DFT results

According to PBEsol+D4, Cs3SO4F [P-43m] (remark: without LO-TO splitting) has a highest Γ-point phonon frequency of 1060 cm-1.